Calculated properties

bismuth vanadium oxide (Bi24V2O41) (P222)
functional: r²SCAN
incompressibility: 56 GPa